Calculated properties

According to HSEsol, KZnSb (11-20) [P-6m2, hexagonal] (t_film = 4.5 Å) has a computed band gap of 1.5 eV. According to SCAN0, Hg4Zn3Cd3S6Te4 [Cm, monoclinic] (remark: doubtful) has a computed band gap of 0.4 eV. According to HSE06 hybrid DFT, the (111) surface of PdIn2 [Fm-3m] (14.7 Å film) has a computed band gap of 0.0 eV. At the DFT (PBEsol) level, Ni6Zn2Ge [P-62m, hexagonal] shows a computed band gap of 0.0 eV. According to HSE06 hybrid DFT, Zr5Ru (110) [P4/mmm, tetragonal] (t_film = 4.6 Å) has a computed band gap of 0.0 eV. At the OFR2 level, NbSiSe [P4/nmm, tetragonal] shows a computed band gap of 0.0 eV. According to HISS, ZrSn4S10 [C2/m] has a computed band gap of 2.0 eV. According to HSE06 hybrid DFT, GdNi4As2 (001) [P42/mnm, tetragonal] (t_film = 9.3 Å) has a computed band gap of 0.0 eV. At the HSE06 hybrid DFT level, Ca2AgGaN (001) [P21/m, monoclinic] (t_film = 22.1 Å) shows a computed band gap of 0.0 eV. According to r2SCAN meta-GGA, a film, in (0001) orientation, of NbNi3 (with a thickness of about 13 Å) has a computed band gap of 0.0 eV. At the PBEsol+D3 level, BaInGaO4 [Imma, orthorhombic] shows a computed band gap of 1.3 eV. At the HSE06 hybrid DFT level, Hf3ZrSe8 [P1, triclinic] shows a computed band gap of 1.4 eV. At the HSE06 hybrid DFT level, WC-type HfS (11-20) (t_film = 10.1 Å) shows a computed band gap of 0.0 eV. According to HSE06 hybrid DFT, Cd2Hg3SeTe4 [C2, monoclinic] has a computed band gap of 0.4 eV. According to HSE06 hybrid DFT, Ca2PdIn (110) [P4/mmm, tetragonal] (t_film = 7.4 Å) has a computed band gap of 0.0 eV. According to vdW-DF2, RbKPtTe2 (100) [Imm2, orthorhombic] (t_film = 8.0 Å) has a computed band gap of 0.0 eV.